compound & symmetry & functional & remark & energy relative to the composition-weighted average of Hf$_{5}$Sb$_{4}$ and Ta$_{5}$Sb$_{4}$ in their I4/m forms [meV per atom] \\
\hline
Hf$_{2}$Ta$_{3}$Sb$_{4}$ & Cm & DFT-LDA & doubtful: it includes the strain energy of another functional's geometry & 36.37 \\
HfTa4Sb4 & I4/m & MS1 & doubtful: it includes the strain energy of another functional's geometry & 41.98 \\